We ran LDA on polar orthorhombic (Pca21) HfO2 with Al on 3.12% of the cation sites and V on 3.12% of the cation sites (stress-free, one quasi-random Hf30AlVO64 cell) (remark: not checked against measurements) and found that its lattice constant a is 5.188 Å, its lattice constant b is 4.957 Å and its lattice constant c is 4.985 Å.

We ran ωB97M-V//ωB97X-D3(BJ) on the gas-phase dissociation MoCl4(PMe3)2⁻ → MoCl3(PMe3)2 + Cl⁻ (remark: not checked against measurements) and found that its dissociation energy at 0 K is 2.46 eV.

When a wurtzite Al0.75Sc0.25N(0001) film sandwiched between two W(110) electrodes under short-circuit boundary conditions (monodomain layer 8 cation planes thick, lower-fraction cation ordered into zigzag chains, abrupt junctions, bcc W strained to be commensurate with the layer) is calculated with LDA on r2SCAN+rVV10 geometries (remark: the same calculation in r2SCAN+rVV10 missed its lab check; the electrode is strained by up to 6.7%; includes any change in the interface's bonding), the change in the electron barrier on polarization switching (pointing away from the electrode minus toward it) is -0.81 eV.

We ran HSE06 on r2SCAN geometries on an O atom (bonded to 1 In and 2 Ga; 3.49 Å from the defect) at an O vacancy holding one H (charge +1; as H on metal; the missing O was bonded to 1 In and 2 Ga; nearest metals Ga at 1.8 Å, In at 2.0 Å, Ga at 2.7 Å, Zn at 3.2 Å and In at 3.3 Å) in amorphous phase of In-Ga-Zn-O with 2:1:1 cation stoichiometry (remark: such values missed their lab check; a learned potential made the glass) and found that its quadrupole coupling C_Q of ¹⁷O is 4.82 MHz.